Simulation summary

(100) LiF surface, ligand transfer F* + Al(NMe2)3 → NMe2* + AlF(NMe2)2, which hands NMe2 to a top Li atom (originally bonded to 5 F), 1.18 nm² slab cell
functional: r2SCAN+rVV10
remark: the saddle may be that of another motion
r(N-Li) at the TS, bond formed: 1.88 angstrom
r(Al-F) at the TS, bond formed: 1.78 angstrom
Al-N separation at the saddle point (bond broken in the reaction): 3.46 angstrom
F-Li separation at the saddle point (bond broken in the reaction): 2.33 angstrom
lower bound on the magnitude of the transition-state imaginary frequency: 103 1/cm